Be_Si in elemental silicon (Si) (charge -1, spin 1/2, about C3v symmetry, nucleus: Si with 3 Si at 2.36 Å and 1 Be at 2.37 Å, with the most spin) was studied in PBEsol on HSE06 geometries (remark: probably depends on the cell's size; the isotropic part lacks core polarization), where its A_iso(²⁹Si) equals -69.1 MHz and its b(²⁹Si) (A∥ = a + 2b) equals -15.9 MHz.